Computed values

* Yb2Pd3Ir (R-3m, #166): SevenNet-l3i5 (machine-learned potential) (remark: doubtful: the cell and its end members may not have kept one structure) ΔH_mix relative to YbIr2 (Fd-3m) and YbPd2 (Fd-3m) 75.56 meV/atom
* YbPdIr (Imma, #74): HSE06 (remark: doubtful: it includes the strain energy of another functional's geometry) ΔH_mix relative to YbIr2 (Fd-3m) and YbPd2 (Fd-3m) 38.42 meV/atom
* Yb2PdIr3 (R-3m): SevenNet-l3i5 (machine-learned potential) (remark: doubtful: the cell and its end members may not have kept one structure) ΔH_mix relative to YbIr2 (Fd-3m) and YbPd2 (Fd-3m) 69.42 meV/atom